According to r²SCAN+rVV10, a neutral Co vacancy in Co2NiAl3 (space group P-3m1) (36-atom cell) has an electronic DOS in a window of about ±0.4 eV centered on the Fermi energy of 0.351 states/eV per atom, a spin polarization P close to the Fermi level of 18.04 % and a highest spin magnetic moment among all atomic sites of 0.922 μ_B.
According to GGA-PBEsol, Al substituting for Zn in CaZn2Sb2 (space group P-3m1) (1 in 12) (remark: doubtful) has an electronic DOS in a window of about ±0.4 eV centered on the Fermi energy of 0.135 states/eV per atom.
At the BLYP level, Au1 Ni1 O2 (space group P-4m2, #115) shows an electronic DOS in a window of about ±0.4 eV centered on the Fermi energy of 0.627 states/eV per atom.
According to GGA-PBEsol, a neutral Sn-on-Ge antisite (next to 1 Ge and 3 Sn) in Sn3Ge5 (space group P-43m) (32-atom cell) has an electronic DOS in a window of about ±0.4 eV centered on the Fermi energy of 0.070 states/eV per atom.
At the GGA-PBE level, a neutral Cu self-interstitial in As2 Cu2 Mg3 Te1 (space group P4/mmm, #123) (32-atom cell) shows an electronic DOS in a window of about ±0.4 eV centered on the Fermi energy of 0.198 states/eV per atom.
According to optB88-vdW, a Bi-on-Si substitution (next to 1 Mo, 2 Nb, 9 Si and 2 Ti) in Mo1 Nb2 Si8 Ti1 (space group C222, #21) (6.25% Bi) has an electronic DOS in a window of about ±0.4 eV centered on the Fermi energy of 0.389 states/eV per atom.
According to r²SCAN, a Hf-on-Zr substitution in Mo1 N2 Zr1 (space group P-6m2, #187) (25% Hf) has an electronic DOS in a window of about ±0.4 eV centered on the Fermi energy of 0.457 states/eV per atom.
According to PBE+D3(BJ), a Te-on-Se substitution in Nb1 S2 Se2 W1 (space group P-6m2, #187) (1 in 8) (remark: doubtful) has an electronic DOS in a window of about ±0.4 eV centered on the Fermi energy of 0.438 states/eV per atom.